First-principles data

PBEsol gives cubic Laves phase Al₂Y a volume of 19.8 Å³/atom.